DFT results

According to optB88-vdW on rev-vdW-DF2 geometries, an ordered monolayer of the amine C10H6F17N (R-NH2 → RNH2*, R = 1H,1H,2H,2H-perfluorodecyl) on clean copper (111) surface (2.6 molecules per square nanometre, with 1 in the computational cell) (remark: not checked against measurements; noisy by about 0.05 eV) has a WF of the uncoated surface of 5.09 eV.